Simulation summary

When a Bi3 Sr5(0001) slab (space group P63/mcm, #193) (terminated by Sr3Bi3 over 2 Sr) is calculated with r2SCAN+rVV10, the work function is 3.1 eV.